First-principles data

Ga2TeSe2 (#109), Te-site vacancy | r²SCAN+rVV10 with HSE06 band edges (remark: further charges may be stable) | ZPL (h⁺ capture at q = -1): 1.45 eV | Franck-Condon shift dFC for capture of a hole by a center of charge -1: 0.45 eV | mean phonon energy of the q → q + 1 hole-capture transition with q = -1: 17 meV | lower-bound Huang-Rhys factor for capture of a hole by the defect with charge -1: 25.8 | crossing-point barrier for nonradiative multiphonon hole capture by the center in charge state -1: 0.56 eV | vertical emission energy for radiative hole capture by the -1 state: 1.00 eV